Simulation summary

When an excess electron self-trapped as a small polaron in Ba2 F2 O9 Ti4 (space group C2/m) is calculated with DFT-r2SCAN, the barrier height for site-to-site hopping is 0.05 eV.